DFT results

## triclinic C₁₅H₁₈N₂O₄ (P1̄, #2)
r²SCAN+rVV10 shifted to the HSE06 gap results
refractive index at long wavelengths: 1.87
electronic permittivity: 3.48
refractive index at 589 nm: 2.09
birefringence at long wavelengths: 0.723
birefringence at 589 nm: 1.184
onset of direct absorption at 1 per μm: 2.74 eV

## monoclinic Sr₃(BO₃)₂ (C2/m, #12)
r²SCAN shifted to the HSE06 gap results
refractive index at long wavelengths: 1.71
electronic permittivity: 2.91
refractive index at 589 nm: 1.72
birefringence at long wavelengths: 0.061
birefringence at 589 nm: 0.063
Abbe number: 60

## triclinic C₄H₁₄Br₄N₂Pb (P1̄, #2)
r²SCAN shifted to the HSE06 gap+SOC results
refractive index at long wavelengths: 1.89
electronic permittivity: 3.56
refractive index at 589 nm: 2.00
birefringence at long wavelengths: 0.040
birefringence at 589 nm: 0.087
onset of direct absorption at 1 per μm: 2.44 eV

## tetragonal Ba₃Ga₂O₆ (I4/mmm, #139)
r²SCAN shifted to the HSE06 gap results
refractive index at long wavelengths: 1.99
electronic permittivity: 3.95
refractive index at 589 nm: 2.05
birefringence at long wavelengths: 0.058
birefringence at 589 nm: 0.083
onset of direct absorption at 1 per μm: 2.94 eV

## Rb2CN2 (C2/m)
r²SCAN shifted to the HSE06 gap results
refractive index at long wavelengths: 1.71
electronic permittivity: 2.92
refractive index at 589 nm: 1.74
birefringence at long wavelengths: 0.386
birefringence at 589 nm: 0.427
Abbe number: 30

## trigonal YHfSbO₆ (P3̄1c, #163)
r²SCAN shifted to the HSE06 gap results
refractive index at long wavelengths: 1.91
electronic permittivity: 3.63
refractive index at 589 nm: 1.93
birefringence at long wavelengths: 0.085
birefringence at 589 nm: 0.091
Abbe number: 46

## monoclinic CaYb(CN₂)Cl₂ (Cm, #8)
r²SCAN shifted to the HSE06 gap+SOC results
refractive index at long wavelengths: 1.92
electronic permittivity: 3.68
refractive index at 589 nm: 2.02
birefringence at long wavelengths: 0.242
birefringence at 589 nm: 0.265
Abbe number: 6.6

## Cs2LiIrF6 (Fm-3m)
r²SCAN shifted to the HSE06 gap results
refractive index at long wavelengths: 1.62
electronic permittivity: 2.62
refractive index at 589 nm: 1.63
Abbe number: 73
onset of direct absorption at 1 per μm: 4.63 eV
calculated onset above band gap: 0.23 eV